DFT results

r2SCAN meta-GGA predicts that a neutral O vacancy in Bi12SnO20 [I23] has a total magnetic moment change ΔM upon vacancy formation of 0.00 μB.

r2SCAN meta-GGA gives a neutral vacancy on the O sublattice (V_{O}) in tetragonal Zr15GeO32 [I-42m, #121] a total magnetic moment change ΔM upon vacancy formation of 0.00 μB.

r2SCAN meta-GGA gives a neutral vacancy on the Al sublattice (V_{Al}) in chromium aluminium carbide MAX phase [P63/mmc, #194] a total magnetic moment change ΔM upon vacancy formation of 0.83 μB.

r2SCAN+rVV10 predicts that a neutral vacancy on the Se sublattice (V_{Se}) in tetragonal RaSr2Ge2Si2Se [I4cm, #108] has a total magnetic moment change ΔM upon vacancy formation of 0.00 μB.